Calculated properties

formula & symmetry & theory & result \\
\hline
VSb2 & C2/m & r²SCAN & states at the Fermi level per eV per atom of its element (V 3d) 0.45; states at the Fermi level per eV per atom of its element (Sb 5s) 0.006; states at the Fermi level per eV per atom of its element (Sb 5p) 0.057 \\
Sr2Au6Zn3 & R-3c & r²SCAN & states at the Fermi level per eV per atom of its element (Sr 4d) 0.41; states at the Fermi level per eV per atom of its element (Au 5d) 0.052; states at the Fermi level per eV per atom of its element (Zn 3d) 0.007 \\
Y2Rh3Pt & R-3m & r²SCAN & states at the Fermi level per eV per atom of its element (Y 4d) 0.51; states at the Fermi level per eV per atom of its element (Rh 4d) 0.65; states at the Fermi level per eV per atom of its element (Pt 5d) 0.41 \\
NiPtGa & P6_3/mmc & r²SCAN & states at the Fermi level per eV per atom of its element (Ni 3d) 0.44; states at the Fermi level per eV per atom of its element (Pt 5d) 0.21; states at the Fermi level per eV per atom of its element (Ga 4s) 0.028; states at the Fermi level per eV per atom of its element (Ga 4p) 0.16 \\
FePt2Cu & P4/mmm & r²SCAN & states at the Fermi level per eV per atom of its element (Fe 3d) 0.86; states at the Fermi level per eV per atom of its element (Pt 5d) 0.30; states at the Fermi level per eV per atom of its element (Cu 3d) 0.18 \\
Ti7Nb3 & Immm & r²SCAN & states at the Fermi level per eV per atom of its element (Ti 3d) 1.23; states at the Fermi level per eV per atom of its element (Nb 4d) 0.71 \\
Hf4AuZn3 & Pmm2 & r²SCAN & states at the Fermi level per eV per atom of its element (Hf 5d) 1.09; states at the Fermi level per eV per atom of its element (Au 5d) 0.14; states at the Fermi level per eV per atom of its element (Zn 3d) 0.023 \\
Ca3CoC4 & C2/m & r²SCAN & states at the Fermi level per eV per atom of its element (Ca 3d) 0.15; states at the Fermi level per eV per atom of its element (Co 3d) 0.16; states at the Fermi level per eV per atom of its element (C 2p) 0.13 \\
Ba3RhC4 & C2/m & r²SCAN & states at the Fermi level per eV per atom of its element (Ba 5d) 0.67; states at the Fermi level per eV per atom of its element (Rh 4d) 0.15; states at the Fermi level per eV per atom of its element (C 2p) 0.20 \\
MnIrO4 & I4_1md & r2SCAN+U & states at the Fermi level per eV per atom of its element (Mn 3d) 0.39; states at the Fermi level per eV per atom of its element (Ir 5d) 0.66; states at the Fermi level per eV per atom of its element (O 2p) 0.17 \\
CaLaZn2Ga2 & P-3m1 & r²SCAN & states at the Fermi level per eV per atom of its element (Ca 3d) 0.31; states at the Fermi level per eV per atom of its element (La 5d) 0.93; states at the Fermi level per eV per atom of its element (La 4f) 0.077; states at the Fermi level per eV per atom of its element (Zn 3d) 0.013; states at the Fermi level per eV per atom of its element (Ga 4s) 0.009; states at the Fermi level per eV per atom of its element (Ga 4p) 0.54 \\
BaPtAuAl5 & Imm2 & r²SCAN & states at the Fermi level per eV per atom of its element (Ba 5d) 0.27; states at the Fermi level per eV per atom of its element (Pt 5d) 0.16; states at the Fermi level per eV per atom of its element (Au 5d) 0.064; states at the Fermi level per eV per atom of its element (Al 3p) 0.23 \\
Ca2MgPd2 & P4/mbm & r²SCAN & states at the Fermi level per eV per atom of its element (Ca 3d) 0.36; states at the Fermi level per eV per atom of its element (Pd 4d) 0.12 \\
Mg8NiIn5 & I-4 & r²SCAN & states at the Fermi level per eV per atom of its element (Ni 3d) 0.22; states at the Fermi level per eV per atom of its element (In 5s) 0.085; states at the Fermi level per eV per atom of its element (In 5p) 0.47 \\
Ba3SrCa5 & P6_3/mcm & r²SCAN & states at the Fermi level per eV per atom of its element (Ba 5d) 0.89; states at the Fermi level per eV per atom of its element (Sr 4d) 0.59; states at the Fermi level per eV per atom of its element (Ca 3d) 0.40 \\
FeTa2Se6 & C2/m & r2SCAN+rVV10 & states at the Fermi level per eV per atom of its element (Fe 3d) 0.43; states at the Fermi level per eV per atom of its element (Ta 5d) 0.22; states at the Fermi level per eV per atom of its element (Se 4p) 0.093 \\